First-principles data

ScB3F12 (space group P6_3/m) was studied in r2SCAN, where its volume equals 11 Å³/atom.

La3Ag2 (space group P4/mmm) was studied in r2SCAN, where its volume equals 30 Å³/atom.

Within r2SCAN, Co3FeTi4 (space group P4/mmm) is found to have a volume of 13 Å³/atom.

Rh3ScSb2 (space group C2/m) was studied in r2SCAN, where its volume equals 18 Å³/atom.

Ga5Co2Y (space group Immm) was studied in r2SCAN, where its volume equals 16 Å³/atom.

Sn4Zn3PdBa2 (space group P-4m2) was studied in r2SCAN, where its volume equals 25 Å³/atom.

W3Nb13 (space group Amm2) was studied in r2SCAN, where its volume equals 18 Å³/atom.

C10H20I2Si2 (space group P-1) was studied in r²SCAN+rVV10, where its volume equals 12 Å³/atom.